BiIn3Sb2Te9 in P1, neutral Bi-on-In antisite (site 1 of 3), 30-atom cell, from the pure elements
functional: rVV10
defect formation energy: 0.05 eV

AuIn in P63/mmc
functional: r2SCAN+SOC
density of states within about 0.4 eV of the Fermi level: 0.394 states/eV per atom

Sc8Ge3BiTe4 in R-3m, neutral germanium on the tellurium site (site 2 of 2), periodic cell with 32 atoms
functional: r2SCAN+SOC
density of states within about 0.4 eV of the Fermi level: 0.205 states/eV per atom

(100)-oriented ZrPS surface in P4/nmm, 3.6 Å thick film
functional: r²SCAN
mean distance to the nearest neighbour: 2.484 Å
distance between the film's outermost nuclei: 3.016 Å
shortest distance between two atoms: 2.329 Å

SnPb7S2Se4Te2 in I4/mmm
functional: r2SCAN+SOC
remark: doubtful: it includes the strain energy of another functional's geometry
energy of mixing from Sn4SSe2Te and Pb4SSe2Te in the P4/mmm structure: 6.464 meV/atom

InSiTe3 in P-31m, manganese on the tellurium site, substitution level 1/18
functional: rVV10
remark: doubtful: the moment doesn't fit the electron count, so bands are partly filled on this k-mesh
net spin moment of the cell: 3.75 μB
largest spin moment on one atom: 3.791 μB

CaV2Ga4 in I4/mmm, neutral vanadium vacancy, periodic cell with 28 atoms
functional: GGA-PBEsol
remark: doubtful: the cells may be in different spin or electronic states, so their differences needn't come from the stated change
density of states within about 0.4 eV of the Fermi level: 0.586 states/eV per atom

(10-10)-oriented SrAu2AgZn2 surface in P-3m1, 3.9 Å thick film
functional: HSE
computed band gap: 0.00 eV

AgAlTe2 in I-42d, Hg substituting for Al, 1 in 8
functional: r2SCAN+D3(BJ)+SOC
remark: doubtful: it includes the strain energy of another functional's geometry
substitution energy: 1.45 eV

HfGe in Fm-3m, (001) surface, 16.1 Å film
functional: HSE
remark: doubtful: it includes the strain energy of another functional's geometry
surface energy: 0.99 J/m2

Hf2Mn3Fe, (10-10) film, roughly 12 angstroms thick, using the ordered phase's crystallographic axes, outermost manganese atoms replaced by titanium
functional: GGA-PBEsol
work function: 3.73 eV

Ca2Cu4SiAs3 in P-4m2
functional: r²SCAN
volume: 17.1 Å³/atom